1. RbMgAlF6 [F-43m]: r²SCAN0 calculated band gap Eg 11.19 eV
2. La2TaSbO8 [I-4]: HSE calculated band gap Eg 5.25 eV
3. FeSbTe [P2_1/c]: r²SCAN calculated band gap Eg 0.00 eV
4. Fr2CsTe2 [R-3m]: r²SCAN+rVV10 calculated band gap Eg 1.32 eV